Compound, System, Functional, Remark, Result
α-cristobalite SiO2(101) with 4.9 single Si-OH groups per nm², "reaction O-SiMe2(NMe2)* + MeOH → O-SiMe2(OMe)* + HNMe2 (co-reactant's ligand exchange; following O-H* + SiMe2(NMe2)2 → O-SiMe2(NMe2)* + HNMe2; the grafted Si is bonded to one O of the surface), 1.63 nm² cell", transition-state theory on HSE06-D3(BJ)//r²SCAN+rVV10, r2SCAN+rVV10 missed its lab check on barriers; a higher saddle may lie on the way, "log k (base 10, s⁻¹) referenced to the adsorbed state, T = 100 °C -4.9; log k (base 10, s⁻¹) referenced to the adsorbed state, T = 200 °C -1.2; log k (base 10, s⁻¹) referenced to the adsorbed state, T = 300 °C 1.2; log k (base 10, s⁻¹) referenced to the adsorbed state, T = 400 °C 2.9"
clean stepped Si(001)-2×1 with rebonded SB steps, "reaction SiH2Cl2(g) → SiHCl2* + H* (dissociative adsorption) at two neighbouring rebonded atoms at a step's foot (bare Si and bare Si), 4.73 nm² cell", transition-state theory on r²SCAN+rVV10, "this method missed its lab check on barriers; the steps were kept buckled, though a level form with spins is lower in some methods", "log k (base 10, s⁻¹) referenced to the adsorbed state, T = 800 °C 11.2; log k (base 10, s⁻¹) referenced to the adsorbed state, T = 1000 °C 11.4"
"H-covered Si(110) surface, apart from the reacting sites", "reaction SiH2Cl2(g) → SiH2Cl* + Cl* (dissociative adsorption) at two bonded surface atoms (bare Ge and bare Ge), 1.25 nm² cell", transition-state theory on HSE06-D3(BJ)//r²SCAN+rVV10, r2SCAN+rVV10 missed its lab check on barriers, "log k (base 10, s⁻¹) referenced to the adsorbed state, T = 800 °C 9.8; log k (base 10, s⁻¹) referenced to the adsorbed state, T = 1000 °C 10.1"
otherwise pristine Si(001)-2×1 surface except for one Ga atom located just underneath the site, "reaction H* + H* → H2(g) (recombinative desorption) at the two atoms of one dimer (Si-H and Si-H), 2.36 nm² cell", transition-state theory on HSE06-D3(BJ)//r²SCAN+rVV10, r2SCAN+rVV10 missed its lab check on barriers, common logarithm of the reaction rate constant over the barrier (s⁻¹) at T = 400 °C -4.8; common logarithm of the reaction rate constant over the barrier (s⁻¹) at T = 600 °C -0.6; common logarithm of the reaction rate constant over the barrier (s⁻¹) at T = 800 °C 2.0; common logarithm of the reaction rate constant over the barrier (s⁻¹) at T = 1000 °C 3.8